Formula & Symmetry & System & Method & Computed band gap [eV] \\
\hline
gallium monochloride (GaCl) & C2/m, no. 12 & ultrathin sheet, 2 layers thick & DFT-LDA & 0.52 \\